Simulation summary

Al3 La2 Si1 in Pmm2, orthorhombic by HSE06 hybrid DFT → calculated electronic band gap 0.0 eV